Simulation summary

Rh (fcc) sigma-3 (111)[1-10] symmetric tilt grain boundary containing Ag, one solute atom per 0.75 nm²
functional: PBEsol
remark: only its sign in r2SCAN was checked against measurements
free-surface minus interface segregation energy per solute atom (Rice-Wang, negative = embrittling), with the most stable site on either fracture surface: -0.97 eV

wurtzite Al0.86B0.14N(0001) film sandwiched between V-terminated VN(111) electrodes under short-circuit conditions, 8 cation planes thick, ordered alloy with zigzag chains of the rarer cation, rock-salt VN strained to fit the film, single domain, planes counted from the interface that the polarization points away from
functional: r2SCAN+rVV10
remark: not checked against measurements; an interface reacted
out-of-plane polar displacement of cations relative to anions in cation layer 1: 0.62 Å
out-of-plane polar displacement of cations relative to anions in cation layer 2: 0.56 Å
out-of-plane polar displacement of cations relative to anions in cation layer 3: 0.56 Å
out-of-plane polar displacement of cations relative to anions in cation layer 4: 0.56 Å
out-of-plane polar displacement of cations relative to anions in cation layer 5: 0.56 Å
out-of-plane polar displacement of cations relative to anions in cation layer 6: 0.57 Å

diamond cubic Si [Fd-3m], Zn on Si's site next to interstitial Cr, charge 0, spin 2, about Cs symmetry
functional: PBEsol on HSE06 geometries
total chromium spin population: 2.94 electrons
total silicon spin population: 1.06 electrons
total zinc spin population: 0.00 electrons

gas-phase abstraction from Hf(CH3O)4 by NH2 to form Hf(CH3O)3(HCHO) and NH3
functional: transition-state theory with Eckart tunneling on ωB97M-V//ωB97X-D3(BJ)
remark: not checked against measurements; overstated, as the saddle lies below the reactants
high-pressure-limit log₁₀(reaction efficiency per collision) at 100 °C: -2.7
high-pressure-limit log₁₀(reaction efficiency per collision) at 200 °C: -3.1
high-pressure-limit log₁₀(reaction efficiency per collision) at 300 °C: -3.2
high-pressure-limit log₁₀(reaction efficiency per collision) at 400 °C: -3.3

wurtzite gallium nitride [P63mc], complex of cadmium replacing gallium and indium replacing gallium (Cd_Ga–In_Ga), charge 0, spin 1/2, about Cs symmetry, nucleus: Ga with 4 N at 1.89 to 1.95 Å, 3.91 Å from the atom with the most spin, mean of 2 alike
functional: DD-PBE0 on HSE06 geometries
⁶⁹Ga quadrupolar coupling constant CQ: -8.82 MHz
Voronoi spin population of the atom: -0.002 electrons

amorphous Ga-Zn oxide (Ga:Zn = 5:1), Ga atom (bonded to 5 O; 3.42 Å from the defect) at interstitial H (charge -1; as a hydroxyl; nearest metals Ga at 2.3 Å, Zn at 2.4 Å, Ga at 2.6 Å, Ga at 3.1 Å and Zn at 3.2 Å)
functional: r2SCAN
remark: such values missed their lab check; a learned potential made the glass; metals trap two of the electrons
NQCC C_Q for Ga-71: -26.4 MHz
quadrupolar asymmetry parameter ηQ: 0.44

surface reaction SiH2I2* → SiHI2* + H* over IrSi(011), Si-terminated, axes b < a < c, with a preadsorbed Ir density of 19.1 per nm², 1.57 nm² cell
functional: harmonic transition-state theory on rev-vdW-DF2
remark: this method missed its lab check on clean surfaces' barriers; the surface itself rearranges; an adsorbed state may be short-lived; the saddle has no imaginary mode on a rigid slab
log₁₀(k_−1/s⁻¹), reverse step, per site with θ = 1 for each reacting adsorbate, T = 300 °C: -6.0

the reaction IrCl(CO)3* → Ir(CO)3* + Cl* on Ir(111) precovered with 3.9 C2H5 per nm², 1.03 nm² cell
functional: harmonic transition-state theory on rev-vdW-DF2
remark: this method missed its lab check on clean surfaces' barriers; the saddle has no imaginary mode on a rigid slab; may be too fast, as any rise to the separated fragments isn't counted
log10 of the probability of reaction per impinging gas molecule at 300 °C, provided the layer does not block it: 0.0

monoclinic ZrO2 [P21/c], Nb on Zr's site next to a vacancy of O, in its lowest form at each charge
functional: HSE06
remark: not checked against measurements
Ω_rel at q = 0: -3.2 Å^3

3C-SiC [F-43m], Cu on Si's site, net spin 2 μB at charge -1 and 1 μB at charge -2
functional: HISS
remark: the spin is unsure; such values missed their lab check
luminescence band width at 0 K for capture of a hole by the defect with charge -2: 0.35 eV

rutile germanium dioxide, palladium replacing germanium (Pd_Ge), charge -1, spin 1/2, about C2h symmetry, nucleus: O with 2 Ge at 1.80 Å and 1 Pd at 2.08 Å, 2.08 Å from the atom with the most spin, mean of 2 alike
functional: HSE06
¹⁷O principal hyperfine coupling constant (smallest in magnitude): -124 MHz
¹⁷O principal hyperfine coupling constant (middle by magnitude): -124 MHz
¹⁷O principal hyperfine coupling constant (largest in magnitude): -173 MHz
A_iso^core(¹⁷O): 11.6 MHz

Ru2Si [Pnma], free-standing 0.61 nm diameter [010] nanowire, 9 atoms per repeat, as Ru6Si3
functional: PBEsol on rescaled r2SCAN geometries
remark: not checked against measurements
energy per atom relative to the bulk crystal at 0 K: 1.586 eV atom⁻¹
effective surface energy γ_eff at 0 K (excess energy per nominal area): 3.00 J/m^2

indium gallium zinc oxide (ZnInGaO4) [R3m], tin replacing zinc (Sn_Zn), ordered model, charge +2
functional: PBEsol (partly with r2SCAN force constants) + T-matrix
remark: not checked against measurements; the defect's scattering is probably a little low; a charged defect's resonance can depend on the cell's size; the real, disordered material conducts heat much less well
first (lowest) phonon-scattering resonance frequency, from phase shifts, whether sharp or broad: 4.9 THz

clean Si0.5Ge0.5(100)-p(2×2) surface with buckled dimers, one impact of a neutral 50 eV Ar atom, incident at 55° from the normal, on a line that passes 1.65 Å from Ge at the top and 1.99 Å from Ge 1.5 Å below the top, slab at 0 K
functional: r2SCAN molecular dynamics
remark: not checked against measurements; not converged with the k-mesh; one trajectory, not a mean
N_broken, slab bonds still broken between remaining atoms after relaxing: 4
number of new bonds in the slab between the atoms that remain, after relaxing: 7

bare C54-TiSi2(001), N atom (bonded to 2 C and W, and to Ti of the surface) of intact adsorbed W(NtBu)2(NMe2)2, coverage 0.64 per nm²
functional: RPBE ΔSCF on r2SCAN+rVV10 geometries
remark: its lab check passed, but had no case like this; the thin slab distorts; the surface is metastable, as it has a lower form; partly dissociated, with a bond stretched by over 18%; a bond of the surface opens
binding energy of the N 1s photoemission line (zero at the Fermi level, calibrated using one measured line): 397.98 eV

amorphous In2O3, In atom (bonded to 5 O and 1 H; to 6 O without the defect; 2.20 Å from the defect) at interstitial H (charge -1; as H on metal; nearest metals In at 2.1 Å, In at 2.2 Å, In at 2.4 Å, In at 2.5 Å and In at 3.2 Å)
functional: r2SCAN
remark: not checked against measurements; a learned potential made the glass; usually not the lowest form at this charge; includes a lasting rearrangement of the glass; without the cell's charged background, about 0.2 eV higher per unit of positive charge; with the core hole its sign may differ
initial-state In 1s core-level binding energy shift relative to the In average in the defect-free film: 0.15 eV
change in the atom's initial-state In 1s binding energy on introducing the defect: 0.13 eV

HfB2 [P6/mmm], dissolved Zn, rich limits set by the pure elements or spontaneous vacancies, ignoring other compounds
functional: PBEsol on r2SCAN geometries
remark: the same calculation in r2SCAN missed its lab check; may not be converged with the cell's size; this route is in doubt
equilibrium activation energy Q for diffusion via Hf vacancies in the Hf-rich limit, measured from its lowest-energy site: 13.55 eV
equilibrium activation energy for diffusion by the Hf vacancy mechanism, relative to its most stable site (B-rich limit): 7.09 eV

first-order saddle point on the gas-phase ligand-exchange pathway from WOF4 + In(CH3)3 to WO(CH3)F3 + In(CH3)2F, singlet path, step 1 of 2
functional: ωB97X-D3(BJ)
magnitude of the imaginary wavenumber: 126 cm-1
Σq_Hirshfeld (atoms of reactant 1): -0.09 e

CCHCHCHCC* dissociation into CCHCHCHC* and C* on the Al/Ru-terminated RuAl(110) surface
functional: RPBE//rev-vdW-DF2
remark: not checked against measurements
energy of reaction with all species adsorbed separately: -0.43 eV

bare cubic TaN(100), distorted, Ti atom (bonded to 4 O, and to N of the surface) of intact adsorbed Ti(OiPr)4, coverage 0.65 per nm²
functional: RPBE ΔSCF on r2SCAN+rVV10 geometries
remark: not checked against measurements; the thin slab distorts; the surface is metastable, as it has a lower form; the slab is probably too thin, so it may be 0.4 eV off; less sure for a transition metal in a compound
core-level Ti 2p3/2 binding-energy shift (relative to Ti bonded to 4 O in gaseous Ti(OiPr)4, after adding the adsorbate-free surface's work function): -3.98 eV

wurtzite aluminum nitride, interstitial nickel atom (Ni_i), charge +1, 1 unpaired electron
functional: HSE06
nickel–nitrogen distance for the 2 closest nitrogen neighbors: 1.98 Å
Ni–N bond-stretching stiffness for each of the 2 N atoms closest to Ni: 8.1 eV/Å²
d(Ni–N) for the 3rd nearest N atom: 2.00 Å
Ni–N stretching force constant for the 3rd nearest N atom: 8.3 eV/Å²
nickel–aluminum distance for the 2 closest aluminum neighbors: 2.25 Å
Ni–Al bond-stretching stiffness for each of the 2 Al atoms closest to Ni: 7.9 eV/Å²

fluorinated monoclinic HfO2(-111) with 18.3 × 10¹⁴ F atoms/cm², one impact of a neutral 75 eV Ar atom, incident along the normal, aimed at a point 0.1 Å from the highest Hf atom, on a line that passes 0.54 Å from F 1.8 Å above the top and 0.10 Å from Hf at the top, slab at 0 K
functional: r2SCAN+rVV10 on r2SCAN geometries
remark: not checked against measurements; one trajectory, not a mean
E(relaxed slab) + E(departed species at rest) − E(initial slab) − E(free projectile): 7.77 eV

Ru(0001), with a quarter layer of O in hcp hollows (2×2), band of the bend of CH bonded to two C and Ru (the 6th highest in wavenumber of 7 such; 4 modes per cell) at the reacting site after the step RuCp2 → Ru(C5H5)* + C5H5*, 1.0 nm² cell
functional: r2SCAN+rVV10
remark: not checked against measurements; the product may have lower forms
out-of-plane IR intensity per cell: 0.5 km/mol

zinc blende ZnSe, silicon replacing zinc (Si_Zn), charge +2, no free-carrier scattering, 1e20 defects/cm³
functional: HSE06 (partly with r2SCAN force constants) + T-matrix and Boltzmann transport
remark: the same calculation in r2SCAN missed its lab check on dopants that give free carriers
average defect scattering rate of 0.5 THz phonons from mass contrast alone: 0.0060 ns⁻¹
average defect scattering rate of 1 THz phonons from mass contrast alone: 0.12 ns⁻¹
average defect scattering rate of 1.5 THz phonons from mass contrast alone: 0.92 ns⁻¹
average defect scattering rate of 2 THz phonons from mass contrast alone: 6.0 ns⁻¹
average defect scattering rate of 3 THz phonons from mass contrast alone: 38 ns⁻¹

amorphous In-Ga-Zn oxide (In:Ga:Zn = 5:1:6), O atom (bonded to 1 In and 3 Zn; to 2 In and 2 Zn without the defect; 2.36 Å from the defect) at an O vacancy holding one H (charge -1; as H on metal; the missing O was bonded to 4 Zn; nearest metals Zn at 1.8 Å, Zn at 1.9 Å, Zn at 2.1 Å, Zn at 2.1 Å and Ga at 3.5 Å)
functional: LAK on r2SCAN geometries
remark: such values missed their lab check; a learned potential made the glass; it may ionize in a larger cell; metals trap two of the electrons, and in HSE06 such forms are almost never as stable as charge +1
nuclear quadrupole coupling constant C_Q of ¹⁷O: 0.98 MHz

non-polar orthorhombic (Pbcn) HfO2 with Mg on 3.12% of the cation sites, compensating vacancies on 1.56% of the O sites and uncompensated vacancies on 1.56% of the O sites, stress-free, one quasi-random Hf31MgO62 cell
functional: r2SCAN
remark: not checked against measurements
shortest pseudocubic lattice parameter: 4.906 Å
intermediate edge length of the pseudocubic cell: 5.215 Å
longest pseudocubic lattice constant: 5.721 Å

amorphous In-Ga oxide (In:Ga = 1:2), O atom (bonded to 1 In and 3 Ga; 2.52 Å from the defect) at an O vacancy holding one H (charge +1; as H on metal; the missing O was bonded to 1 In and 2 Ga; nearest metals Ga at 1.9 Å, In at 2.3 Å, Ga at 2.5 Å, Ga at 2.8 Å and Ga at 3.5 Å)
functional: r2SCAN
remark: such values missed their lab check; a learned potential made the glass
nuclear quadrupole coupling constant C_Q of ¹⁷O: 1.88 MHz
quadrupolar asymmetry parameter ηQ: 0.61

Si–O bond cleavage in SiF3-OSi(OH)3 (a cluster model of SiO2) by HF in aqueous solution, 1 further explicit water, etchant at 1 mol/L, associative path
functional: ωB97M-V/SMD//B3LYP-D4
remark: this method missed its lab check; the change with temperature is unreliable; rough, as its top isn't a saddle
largest free energy barrier at 80 °C measured from the reactants or any preceding minimum: 44.2 kJ mol⁻¹
log10 k (Eyring, per bond, k in s⁻¹, 80 °C, 1 M etchant): 6.3

W-O bond breaking by H2O in the water-solvated WO2(OH)-OWO2OH cluster model of WO3, 2 further explicit waters, in pure water, hydrolysis
functional: PBE0-D3(BJ)/SMD//B3LYP-D4
remark: this method missed its lab check; includes the metal's uptake of water; the metal may hold too few waters; forms with a further bridge, which can be much lower, were left out
Gibbs energy change ΔG for forming the prereaction complex from the separated reactants at 25 °C: -22.6 kJ mol⁻¹
relative Gibbs energy of the post-reaction complex (25 °C, separated reactants as zero): 0.1 kJ mol⁻¹

Si3N4 (amorphous, surface NH2: 4.3 nm⁻², surface NH: 4.3 nm⁻²), etch step (*N)3Si(OH) + H2O(g) + H2O(g) → (*N)2Si(OH)2 + *NH + H2O(g) (H2O breaking the Si-N back bond, with a second H2O as the proton's relay), at the Si that starts bonded to O at 1.65, N at 1.74, N at 1.75 and N at 1.77 Å, whose 1.75 Å bond breaks, 1.16 nm² cell
functional: HSE06-D3(BJ)//r2SCAN+rVV10
remark: its edge-sharing tetrahedra may be unusually reactive; one patch of a glass that a learned potential made; one site of one small amorphous model; the surface is metastable, as it has a lower form
theoretical electronic gap of the thin product slab (surface states included, no gas-phase products present): 4.51 eV
vacuum-aligned highest occupied level of the product slab, free of gaseous products: -5.40 eV
bottom of the slab's unoccupied states relative to vacuum at the end of the step, with any evolved gas removed: -0.89 eV

gas-phase abstraction from Al(C2H5)3 by CF3 to form Al(CH3CH)(C2H5)2 and CHF3
functional: PW6B95-D3(BJ)//ωB97X-D3(BJ)
remark: the same calculation in ωB97M-V missed its lab check on activation energies
enthalpy barrier at 298 K with respect to the free reactants on the doublet potential energy surface: 9.9 kJ mol⁻¹

N(CH3)2* dissociation into CH3NCH2* and H* on Si-terminated Mo3Si(110) with 11.8 preadsorbed O atoms per nm², 1.35 nm² cell
functional: harmonic transition-state theory on optB88-vdW//rev-vdW-DF2
remark: the same calculation in rev-vdW-DF2 missed its lab check on clean surfaces' barriers; the surface itself rearranges; the layer has a lower arrangement that the search missed
log10 of the rate constant of the forward reaction in s⁻¹ at 200 °C: 3.1
log10 of the rate constant of the forward reaction in s⁻¹ at 300 °C: 4.7
log10 of the rate constant of the forward reaction in s⁻¹ at 400 °C: 5.9